{"formula": "BiAlSe", "sg": "#11", "xc": "HSE06+D3", "lattice parameter a [angstrom]": 6.349, "b-axis lattice constant [angstrom]": 3.967, "lattice constant c [angstrom]": 7.509, "ρ [g/cm3]": 5.736, "nearest-neighbor distance averaged over all atoms [angstrom]": 2.535, "β angle of the conventional unit cell [degrees]": 105.4}